When gaseous WF (name: tungsten monofluoride) is calculated with ωB97M-V//ωB97X-D3(BJ) (remark: not checked against measurements), the vertical first electron affinity is 1.35 eV, the electron affinity (adiabatic) is 1.36 eV and the anion VDE is 1.40 eV.
We ran r2SCAN-D4//ωB97X-D3(BJ) on gaseous CrO2Br (name: bromodioxochromium) (remark: not checked against measurements) and found that its vertical first electron affinity is 2.76 eV, its electron affinity (adiabatic) is 3.17 eV and its anion VDE is 3.45 eV.
We ran ωB97M-V//ωB97X-D3(BJ) on gaseous MnBr(CO)4 (name: bromotetracarbonylmanganese) (remark: not checked against measurements) and found that its vertical first electron affinity is 1.88 eV, its electron affinity (adiabatic) is 2.18 eV and its anion VDE is 2.48 eV.
We ran B2GP-PLYP-D3(BJ)//ωB97X-D3(BJ) on gaseous PtI3 (name: platinum triiodide) (remark: not checked against measurements; probably a little low, as the bonds to iodine come out too short) and found that its vertical first electron affinity is 3.47 eV.
We ran B2GP-PLYP-D3(BJ)//ωB97X-D3(BJ) on gaseous Mo(CO)4(OH2) (name: aquatetracarbonylmolybdenum) (remark: not checked against measurements; an electronic state is unsure) and found that its vertical first electron affinity is 0.76 eV.
When gaseous Fe(CO)4(NH3) (name: amminetetracarbonyliron) is calculated with ωB97M-V//ωB97X-D3(BJ) (remark: not checked against measurements), the vertical first electron affinity is 0.07 eV and the E(neutral) − E(anion) at the optimised anion geometry (weakly bound fragments) is 2.83 eV.
We ran PBE0-D3(BJ)//ωB97X-D3(BJ) on gaseous Si(SiH3)F (name: fluoro(silyl)silicon) (remark: not checked against measurements) and found that its vertical first electron affinity is 1.26 eV, its electron affinity (adiabatic) is 1.44 eV and its anion VDE is 1.59 eV.
When gaseous AuF (name: gold monofluoride) is calculated with B2GP-PLYP-D3(BJ)//ωB97X-D3(BJ) (remark: not checked against measurements), the vertical first electron affinity is 2.11 eV, the electron affinity (adiabatic) is 2.20 eV and the anion VDE is 2.44 eV.
We ran B2GP-PLYP-D3(BJ)//ωB97X-D3(BJ) on gaseous Ni(EtCp)H (name: (ethylcyclopentadienyl)hydridonickel) (remark: not checked against measurements; the double hybrid and the other functionals disagree; an electronic state is unsure) and found that its vertical first electron affinity is 1.65 eV.
We ran B2GP-PLYP-D3(BJ)//ωB97X-D3(BJ) on gaseous AlCl2Br (name: bromodichloroaluminium) (remark: not checked against measurements) and found that its vertical first electron affinity is 0.15 eV, its electron affinity (adiabatic) is 1.38 eV and its anion VDE is 2.61 eV.
When gaseous GeBrI (name: bromoiodogermylene) is calculated with CCSD(T)//ωB97X-D3(BJ) (remark: not checked against measurements; probably a little low, as the bonds to iodine come out too short), the vertical first electron affinity is 1.51 eV and the anion VDE is 1.89 eV.
We ran CCSD(T)//ωB97X-D3(BJ) on gaseous IrOI (name: iodooxoiridium) (remark: not checked against measurements; a ground state's spin is unsure; probably a little low, as the bonds to iodine come out too short) and found that its vertical first electron affinity is 2.43 eV.
We ran ωB97M-V//ωB97X-D3(BJ) on gaseous NiF (name: nickel monofluoride) (remark: not checked against measurements; not a one-electron transition, so may not be a spectrum's first strong band) and found that its vertical first electron affinity is 1.27 eV.
When gaseous Co(CO)2 (name: dicarbonylcobalt) is calculated with ωB97M-V//ωB97X-D3(BJ) (remark: not checked against measurements; the double hybrid and the other functionals disagree; spin-contaminated), the vertical first electron affinity is 0.54 eV.
When gaseous AlH2I (name: dihydridoiodoaluminium) is calculated with B2GP-PLYP-D3(BJ)//ωB97X-D3(BJ) (remark: not checked against measurements), the vertical first electron affinity is 0.21 eV, the electron affinity (adiabatic) is 0.81 eV and the anion VDE is 1.67 eV.
When gaseous FeI (name: iron monoiodide) is calculated with ωB97M-V//ωB97X-D3(BJ) (remark: not checked against measurements; a ground state's spin is unsure; probably a little low, as the bonds to iodine come out too short), the vertical first electron affinity is 1.85 eV.